Simulation summary

## gas-phase formation of W(CH₃O)Cl₄ and HCl from WCl₅ and CH₃OH by protonolysis
transition-state theory with Eckart tunneling on PBE0-D3(BJ)//ωB97X-D3(BJ) results
remark: the same calculation in ωB97M-V missed its lab check on rates; overstated, as the saddle lies below the reactants; strong spin-orbit coupling is left out
log10 of the rate constant in cm³ molecule⁻¹ s⁻¹ (100 °C, high-pressure limit): -12.9
log10 of the rate constant in cm³ molecule⁻¹ s⁻¹ (200 °C, high-pressure limit): -13.1
log10 of the rate constant in cm³ molecule⁻¹ s⁻¹ (300 °C, high-pressure limit): -13.2
log10 of the rate constant in cm³ molecule⁻¹ s⁻¹ (400 °C, high-pressure limit): -13.2

## the gas-phase reaction Hf(CH3)2Cp2 + Si(OH)(OSiH3)3 → Hf(OSi(OSiH3)3)(CH3)Cp2 + CH4, second reactant: a molecular model of a lone silanol; surface modeled: silica
transition-state theory with Eckart tunneling on PBE0-D3(BJ)//ωB97X-D3(BJ) results
remark: not checked against measurements; overstated, as the saddle lies below the reactants
log10 of the rate constant in cm³ molecule⁻¹ s⁻¹ (100 °C, high-pressure limit): -18.4
log10 of the rate constant in cm³ molecule⁻¹ s⁻¹ (200 °C, high-pressure limit): -18.4
log10 of the rate constant in cm³ molecule⁻¹ s⁻¹ (300 °C, high-pressure limit): -18.4
log10 of the rate constant in cm³ molecule⁻¹ s⁻¹ (400 °C, high-pressure limit): -18.4

## the gas-phase protolysis MoCp(CO)2(NO) + N2H4 → Mo(NH2NH)(CO)2(NO) + CpH
transition-state theory with Eckart tunneling on r2SCAN-D4//ωB97X-D3(BJ) results
remark: the same calculation in ωB97M-V missed its lab check on rates
log10 of the rate constant in cm³ molecule⁻¹ s⁻¹ (100 °C, high-pressure limit): -28.2
log10 of the rate constant in cm³ molecule⁻¹ s⁻¹ (200 °C, high-pressure limit): -25.5
log10 of the rate constant in cm³ molecule⁻¹ s⁻¹ (300 °C, high-pressure limit): -23.7
log10 of the rate constant in cm³ molecule⁻¹ s⁻¹ (400 °C, high-pressure limit): -22.4

## IrH(CO)₄ + Al(CH₃)₃ → Ir(CH₃)(CO)₄ + AlH(CH₃)₂ (gas-phase ligand exchange)
transition-state theory with Eckart tunneling on r2SCAN-D4//ωB97X-D3(BJ) results
remark: not checked against measurements
log10 of the rate constant in cm³ molecule⁻¹ s⁻¹ (100 °C, high-pressure limit): -39.5
log10 of the rate constant in cm³ molecule⁻¹ s⁻¹ (200 °C, high-pressure limit): -34.3
log10 of the rate constant in cm³ molecule⁻¹ s⁻¹ (300 °C, high-pressure limit): -30.8
log10 of the rate constant in cm³ molecule⁻¹ s⁻¹ (400 °C, high-pressure limit): -28.4

## the gas-phase protolysis Cu(acac)2 + N2H4 → Cu(NH2NH)(acac) + Hacac, Hacac: acetylacetone (enol), acac: acetylacetonate
transition-state theory with Eckart tunneling on r2SCAN-D4//ωB97X-D3(BJ) results
remark: the same calculation in ωB97M-V missed its lab check on rates
log10 of the rate constant in cm³ molecule⁻¹ s⁻¹ (100 °C, high-pressure limit): -19.8
log10 of the rate constant in cm³ molecule⁻¹ s⁻¹ (200 °C, high-pressure limit): -18.6
log10 of the rate constant in cm³ molecule⁻¹ s⁻¹ (300 °C, high-pressure limit): -17.8
log10 of the rate constant in cm³ molecule⁻¹ s⁻¹ (400 °C, high-pressure limit): -17.1

## gas-phase formation of Co(HCOO)(CO)₃ and CH₃CHCH₂ from Co(CH₂CHCH₂)(CO)₃ and HCOOH by protonolysis
transition-state theory with Eckart tunneling on PW6B95-D3(BJ)//ωB97X-D3(BJ) results
remark: the same calculation in ωB97M-V missed its lab check on rates; needs a change of spin, so may be far slower
log10 of the rate constant in cm³ molecule⁻¹ s⁻¹ (100 °C, triplet path, high-pressure limit): -22.3
log10 of the rate constant in cm³ molecule⁻¹ s⁻¹ (200 °C, triplet path, high-pressure limit): -20.3
log10 of the rate constant in cm³ molecule⁻¹ s⁻¹ (300 °C, triplet path, high-pressure limit): -18.9
log10 of the rate constant in cm³ molecule⁻¹ s⁻¹ (400 °C, triplet path, high-pressure limit): -17.9

## GeCl₄ + AlI₃ → GeCl₃I + AlClI₂ (gas-phase ligand exchange)
transition-state theory with Eckart tunneling on ωB97M-V//ωB97X-D3(BJ) results
remark: not checked against measurements
log10 of the rate constant in cm³ molecule⁻¹ s⁻¹ (100 °C, high-pressure limit): -20.5
log10 of the rate constant in cm³ molecule⁻¹ s⁻¹ (200 °C, high-pressure limit): -19.4
log10 of the rate constant in cm³ molecule⁻¹ s⁻¹ (300 °C, high-pressure limit): -18.6
log10 of the rate constant in cm³ molecule⁻¹ s⁻¹ (400 °C, high-pressure limit): -18.1

## H + BBr₃ → HBr + BBr₂ (abstraction, gas phase)
transition-state theory with Eckart tunneling on ωB97M-V//ωB97X-D3(BJ) results
log10 of the rate constant in cm³ molecule⁻¹ s⁻¹ (100 °C, high-pressure limit): -21.2
log10 of the rate constant in cm³ molecule⁻¹ s⁻¹ (200 °C, high-pressure limit): -18.8
log10 of the rate constant in cm³ molecule⁻¹ s⁻¹ (300 °C, high-pressure limit): -17.3
log10 of the rate constant in cm³ molecule⁻¹ s⁻¹ (400 °C, high-pressure limit): -16.2

## H + NbCl₅ → HCl + NbCl₄ (abstraction, gas phase)
transition-state theory with Eckart tunneling on ωB97M-V//ωB97X-D3(BJ) results
remark: not checked against measurements
log10 of the rate constant in cm³ molecule⁻¹ s⁻¹ (100 °C, high-pressure limit): -12.4
log10 of the rate constant in cm³ molecule⁻¹ s⁻¹ (200 °C, high-pressure limit): -11.9
log10 of the rate constant in cm³ molecule⁻¹ s⁻¹ (300 °C, high-pressure limit): -11.5
log10 of the rate constant in cm³ molecule⁻¹ s⁻¹ (400 °C, high-pressure limit): -11.2

## gas-phase formation of Hf(HCOO)Cl₃ and HCl from HfCl₄ and HCOOH by protonolysis
transition-state theory with Eckart tunneling on CCSD(T)//ωB97X-D3(BJ) results
remark: the same calculation in ωB97M-V missed its lab check on rates; its basis overbinds saddles with such heavy atoms, so the barrier is probably too low
log10 of the rate constant in cm³ molecule⁻¹ s⁻¹ (100 °C, high-pressure limit): -14.9
log10 of the rate constant in cm³ molecule⁻¹ s⁻¹ (200 °C, high-pressure limit): -14.7
log10 of the rate constant in cm³ molecule⁻¹ s⁻¹ (300 °C, high-pressure limit): -14.4
log10 of the rate constant in cm³ molecule⁻¹ s⁻¹ (400 °C, high-pressure limit): -14.2

## the gas-phase protolysis WF6 + (CH3)3CNH2 → W((CH3)3CNH)F5 + HF
transition-state theory with Eckart tunneling on r2SCAN-D4//ωB97X-D3(BJ) results
remark: the same calculation in ωB97M-V missed its lab check on rates
log10 of the rate constant in cm³ molecule⁻¹ s⁻¹ (100 °C, high-pressure limit): -27.3
log10 of the rate constant in cm³ molecule⁻¹ s⁻¹ (200 °C, high-pressure limit): -24.8
log10 of the rate constant in cm³ molecule⁻¹ s⁻¹ (300 °C, high-pressure limit): -23.1
log10 of the rate constant in cm³ molecule⁻¹ s⁻¹ (400 °C, high-pressure limit): -21.9

## NiCl₂ + Si₂H₆ → NiHCl + SiH₃SiH₂Cl (gas-phase ligand exchange)
transition-state theory with Eckart tunneling on ωB97M-V//ωB97X-D3(BJ) results
remark: not checked against measurements
log10 of the rate constant in cm³ molecule⁻¹ s⁻¹ (100 °C, high-pressure limit): -19.5
log10 of the rate constant in cm³ molecule⁻¹ s⁻¹ (200 °C, high-pressure limit): -18.3
log10 of the rate constant in cm³ molecule⁻¹ s⁻¹ (300 °C, high-pressure limit): -17.5
log10 of the rate constant in cm³ molecule⁻¹ s⁻¹ (400 °C, high-pressure limit): -16.9

## gas-phase reaction MoO2Br2 + Si(OH)(OSiH3)3 → MoO2(OH)Br + SiBr(OSiH3)3, second reactant: a molecular model of a lone silanol; surface modeled: silica
transition-state theory with Eckart tunneling on PW6B95-D3(BJ)//ωB97X-D3(BJ) results
remark: not checked against measurements
log10 of the rate constant in cm³ molecule⁻¹ s⁻¹ (100 °C, high-pressure limit): -28.4
log10 of the rate constant in cm³ molecule⁻¹ s⁻¹ (200 °C, high-pressure limit): -26.0
log10 of the rate constant in cm³ molecule⁻¹ s⁻¹ (300 °C, high-pressure limit): -24.4
log10 of the rate constant in cm³ molecule⁻¹ s⁻¹ (400 °C, high-pressure limit): -23.3

## gas-phase formation of W(CH₃O)Cl₅ and HCl from WCl₆ and CH₃OH by protonolysis
transition-state theory with Eckart tunneling on PBE0-D3(BJ)//ωB97X-D3(BJ) (ωB97X-V for some structures) results
remark: the same calculation in ωB97M-V missed its lab check on rates; part of the path wasn't followed, so the barrier may be higher
log10 of the rate constant in cm³ molecule⁻¹ s⁻¹ (100 °C, high-pressure limit): -23.3
log10 of the rate constant in cm³ molecule⁻¹ s⁻¹ (200 °C, high-pressure limit): -21.2
log10 of the rate constant in cm³ molecule⁻¹ s⁻¹ (300 °C, high-pressure limit): -19.9
log10 of the rate constant in cm³ molecule⁻¹ s⁻¹ (400 °C, high-pressure limit): -18.9

## gas-phase reaction HfCp2Cl2 + HOSiH2OSiH2OH → Hf(OSiH2OSiH2OH)CpCl2 + CpH, path: direct proton transfer from the second OH; second reactant: a molecular model of a pair of neighbouring silanols; surface modeled: silica
transition-state theory with Eckart tunneling on r2SCAN-D4//ωB97X-D3(BJ) results
remark: not checked against measurements; part of the path wasn't followed, so the barrier may be higher; a far lower saddle may exist
log10 of the rate constant in cm³ molecule⁻¹ s⁻¹ (100 °C, high-pressure limit): -19.6
log10 of the rate constant in cm³ molecule⁻¹ s⁻¹ (200 °C, high-pressure limit): -19.2
log10 of the rate constant in cm³ molecule⁻¹ s⁻¹ (300 °C, high-pressure limit): -18.9
log10 of the rate constant in cm³ molecule⁻¹ s⁻¹ (400 °C, high-pressure limit): -18.7

## gas-phase formation of SiH₂ClOCHO and HCl from SiH₂Cl₂ and HCOOH by protonolysis
transition-state theory with Eckart tunneling on ωB97M-V//ωB97X-D3(BJ) results
remark: this method missed its lab check on rates
log10 of the rate constant in cm³ molecule⁻¹ s⁻¹ (100 °C, high-pressure limit): -23.9
log10 of the rate constant in cm³ molecule⁻¹ s⁻¹ (200 °C, high-pressure limit): -22.0
log10 of the rate constant in cm³ molecule⁻¹ s⁻¹ (300 °C, high-pressure limit): -20.7
log10 of the rate constant in cm³ molecule⁻¹ s⁻¹ (400 °C, high-pressure limit): -19.7

## gas-phase abstraction Ir(acac)(cod) + H → Ir(CH3C(O)CHC(CH2)O)(cod) + H2, acac: acetylacetonate, cod: 1,5-cyclooctadiene
transition-state theory with Eckart tunneling on PW6B95-D3(BJ)//ωB97X-D3(BJ) results
remark: not checked against measurements
log10 of the rate constant in cm³ molecule⁻¹ s⁻¹ (100 °C, high-pressure limit): -13.3
log10 of the rate constant in cm³ molecule⁻¹ s⁻¹ (200 °C, high-pressure limit): -12.8
log10 of the rate constant in cm³ molecule⁻¹ s⁻¹ (300 °C, high-pressure limit): -12.4
log10 of the rate constant in cm³ molecule⁻¹ s⁻¹ (400 °C, high-pressure limit): -12.1

## homogeneous gas-phase silylation step Zn(C₂H₅)₂ + SiHCl₃ → Zn(SiCl₃)(C₂H₅) + C₂H₆
transition-state theory with Eckart tunneling on PBE0-D3(BJ)//ωB97X-D3(BJ) results
remark: not checked against measurements
log10 of the rate constant in cm³ molecule⁻¹ s⁻¹ (100 °C, high-pressure limit): -31.1
log10 of the rate constant in cm³ molecule⁻¹ s⁻¹ (200 °C, high-pressure limit): -27.8
log10 of the rate constant in cm³ molecule⁻¹ s⁻¹ (300 °C, high-pressure limit): -25.6
log10 of the rate constant in cm³ molecule⁻¹ s⁻¹ (400 °C, high-pressure limit): -24.0

## SiHCl₃ + AlH₃ → SiH₂Cl₂ + AlH₂Cl (gas-phase ligand exchange)
transition-state theory with Eckart tunneling on CCSD(T)//ωB97X-D3(BJ) results
remark: not checked against measurements; overstated, as the saddle lies below the reactants
log10 of the rate constant in cm³ molecule⁻¹ s⁻¹ (100 °C, high-pressure limit): -15.1
log10 of the rate constant in cm³ molecule⁻¹ s⁻¹ (200 °C, high-pressure limit): -14.7
log10 of the rate constant in cm³ molecule⁻¹ s⁻¹ (300 °C, high-pressure limit): -14.5
log10 of the rate constant in cm³ molecule⁻¹ s⁻¹ (400 °C, high-pressure limit): -14.3

## homogeneous gas-phase silylation step IrCl₃ + Si₂H₆ → Ir(SiH₃)Cl₂ + SiH₃Cl
transition-state theory with Eckart tunneling on r2SCAN-D4//ωB97X-D3(BJ) results
remark: not checked against measurements; overstated, as the saddle lies below the reactants; strong spin-orbit coupling is left out
log10 of the rate constant in cm³ molecule⁻¹ s⁻¹ (100 °C, high-pressure limit): -9.5
log10 of the rate constant in cm³ molecule⁻¹ s⁻¹ (200 °C, high-pressure limit): -9.6
log10 of the rate constant in cm³ molecule⁻¹ s⁻¹ (300 °C, high-pressure limit): -10.0
log10 of the rate constant in cm³ molecule⁻¹ s⁻¹ (400 °C, high-pressure limit): -10.6

## MoOCl₄ + Zn(C₂H₅)₂ → MoO(C₂H₅)Cl₃ + Zn(C₂H₅)Cl (gas-phase ligand exchange)
transition-state theory with Eckart tunneling on PBE0-D3(BJ)//ωB97X-D3(BJ) (ωB97X-V for some structures) results
remark: not checked against measurements; overstated, as the saddle lies below the reactants
log10 of the rate constant in cm³ molecule⁻¹ s⁻¹ (100 °C, high-pressure limit): -12.5
log10 of the rate constant in cm³ molecule⁻¹ s⁻¹ (200 °C, high-pressure limit): -13.1
log10 of the rate constant in cm³ molecule⁻¹ s⁻¹ (300 °C, high-pressure limit): -13.5
log10 of the rate constant in cm³ molecule⁻¹ s⁻¹ (400 °C, high-pressure limit): -13.7

## gas-phase formation of W(CH₃O)F₅ and HF from WF₆ and CH₃OH by protonolysis
transition-state theory with Eckart tunneling on CCSD(T)//ωB97X-D3(BJ) results
remark: the same calculation in ωB97M-V missed its lab check on rates; its basis overbinds saddles with such heavy atoms, so the barrier is probably too low
log10 of the rate constant in cm³ molecule⁻¹ s⁻¹ (100 °C, high-pressure limit): -21.0
log10 of the rate constant in cm³ molecule⁻¹ s⁻¹ (200 °C, high-pressure limit): -19.5
log10 of the rate constant in cm³ molecule⁻¹ s⁻¹ (300 °C, high-pressure limit): -18.5
log10 of the rate constant in cm³ molecule⁻¹ s⁻¹ (400 °C, high-pressure limit): -17.7

## gas-phase reaction Ru(C2H5)Cp(CO) + SiH3NHSiH3 → RuH(N(SiH3)2)(C2H5)Cp(CO), second reactant: a molecular model of an imide bridge; surface modeled: silicon nitride
transition-state theory with Eckart tunneling on PW6B95-D3(BJ)//ωB97X-D3(BJ) results
remark: not checked against measurements
log10 of the rate constant in cm³ molecule⁻¹ s⁻¹ (100 °C, high-pressure limit): -26.1
log10 of the rate constant in cm³ molecule⁻¹ s⁻¹ (200 °C, high-pressure limit): -24.0
log10 of the rate constant in cm³ molecule⁻¹ s⁻¹ (300 °C, high-pressure limit): -22.6
log10 of the rate constant in cm³ molecule⁻¹ s⁻¹ (400 °C, high-pressure limit): -21.6

## the gas-phase reaction HfCpCl3 + cyclo[OSiH2OSiH2] → Hf(OSiH2OSiH2Cl)CpCl2, second reactant: a molecular model of a siloxane ring of two Si; surface modeled: silica
transition-state theory with Eckart tunneling on PW6B95-D3(BJ)//ωB97X-D3(BJ) results
remark: not checked against measurements; overstated, as the saddle lies below the reactants
log10 of the rate constant in cm³ molecule⁻¹ s⁻¹ (100 °C, high-pressure limit): -10.4
log10 of the rate constant in cm³ molecule⁻¹ s⁻¹ (200 °C, high-pressure limit): -11.5
log10 of the rate constant in cm³ molecule⁻¹ s⁻¹ (300 °C, high-pressure limit): -12.2
log10 of the rate constant in cm³ molecule⁻¹ s⁻¹ (400 °C, high-pressure limit): -12.6